Computed values

triclinic W3Cl2F14 (P-1)
functional: r²SCAN+rVV10
net magnetization: 0.00 μB/atom

pyrochlore yttrium pyrogermanate (Fd-3m)
functional: r²SCAN+rVV10
net magnetization: 0.00 μB/atom

KSbO3-type Ir3La3O11
functional: r2SCAN
remark: the magnetic order is undecided
net magnetization: 0.00 μB/atom

hexagonal MoTiN2 (P6_3/mmc)
functional: r2SCAN
net magnetization: 0.00 μB/atom

NaAgMgSnO4 (P21/c)
functional: r²SCAN+rVV10
net magnetization: 0.00 μB/atom

tetragonal Zr2Sm2O5S2 (I4/mmm)
functional: r2SCAN
remark: 4f moments left out
net magnetization: 0.00 μB/atom

rhombohedral GaHf2Sc2C3 (R-3m)
functional: r2SCAN
net magnetization: 0.00 μB/atom

orthorhombic RhRu3 (Amm2)
functional: r2SCAN
net magnetization: 0.00 μB/atom

Tl3Nd3WO12 (R3)
functional: r2SCAN
remark: 4f moments left out
net magnetization: 0.00 μB/atom

tetragonal Bi3O2S2I (P4nc)
functional: r²SCAN+D4
net magnetization: 0.00 μB/atom

NaGaSe2 (I-4m2)
functional: r²SCAN+rVV10
net magnetization: 0.00 μB/atom

tetragonal Bi2Pt5Sc (I4/mmm)
functional: r2SCAN
net magnetization: 0.00 μB/atom

Ni26Bi15S16 (Pm)
functional: r2SCAN
remark: the magnetic order is undecided
net magnetization: 0.01 μB/atom

orthorhombic scandium niobate (Cmcm)
functional: r2SCAN
net magnetization: 0.00 μB/atom

cubic Ge6SiO8 (F-43m)
functional: r2SCAN
net magnetization: 0.00 μB/atom

monoclinic V3InO9 (C2/c)
functional: r2SCAN
net magnetization: 0.00 μB/atom

tetragonal CoTcThSi2 (I-4m2)
functional: r2SCAN
net magnetization: 0.00 μB/atom

monoclinic Mo2OS3 (Cm)
functional: r2SCAN
net magnetization: 0.00 μB/atom

tetragonal BiPb2Sr (P4/mmm)
functional: r²SCAN+rVV10
net magnetization: 0.00 μB/atom

orthorhombic Cu12Sb3AsS16 (Amm2)
functional: r2SCAN
net magnetization: 0.00 μB/atom

trigonal WV13Ta6S38 (P-3)
functional: r2SCAN
net magnetization: 0.27 μB/atom

monoclinic Ba3Ru2O12 (C2/m)
functional: r2SCAN
net magnetization: 0.12 μB/atom

monoclinic In20Au4CuRh5LiNa (Cm)
functional: r2SCAN
net magnetization: 0.00 μB/atom

tetragonal Sn2CuPd6 (P4_2/mnm)
functional: r2SCAN
net magnetization: 0.00 μB/atom

trigonal Al2Os3Mo (P-3m1)
functional: r2SCAN
net magnetization: 0.00 μB/atom

hexagonal Mg4Ge2Te3 (P6_3/mmc)
functional: r²SCAN+rVV10
net magnetization: 0.00 μB/atom

rocksalt lanthanum monoxide (Fm-3m)
functional: SCAN
net magnetization: 0.00 μB/atom

rhombohedral AlSc2SbS6 (R-3)
functional: r²SCAN+rVV10
net magnetization: 0.00 μB/atom

trigonal CdMg2O3 (P-3m1)
functional: r2SCAN
net magnetization: 0.00 μB/atom

triclinic In7ZnAg7EuTe12Se4 (P1)
functional: r²SCAN+rVV10
remark: the magnetic order is undecided
net magnetization: 0.22 μB/atom

cubic Sn4Au4MnLi3 (P-43m)
functional: r2SCAN
net magnetization: 0.33 μB/atom

hexagonal Mg4Ba2Ge3 (P-62m)
functional: r2SCAN
net magnetization: 0.00 μB/atom